{"formula": "low-density amorphous InGaZnO4 (5.53 g/cm³)", "case": "H atom (of a hydroxyl; nearest O at 0.970 and 2.24 Å; its O has In at 2.26 Å (which has 6 O), In at 2.30 Å (6 O), In at 2.46 Å (6 O)) at interstitial H (charge -1; as a hydroxyl; nearest metals In at 2.5 Å, In at 2.7 Å, Zn at 2.7 Å, In at 2.7 Å and In at 2.9 Å)", "xc": "DFT-r2SCAN", "remark": "such values missed their lab check, which had only other elements; a learned potential made the glass; metals trap two of the electrons, and in HSE06 such forms are almost never as stable as charge +1; includes a lasting rearrangement of the glass", "C_Q (e²qQ/h) of ²H [MHz]": 0.288, "asymmetry parameter η of the electric field gradient tensor": 0.06}